Computed values

Calculations on Y5Tl2Te2 (Cmce) (rich: Y) with r2SCAN yield an E_surf for the lowest-energy termination of the most easily formed face in the Y-rich limit of 0.48 J/m^2.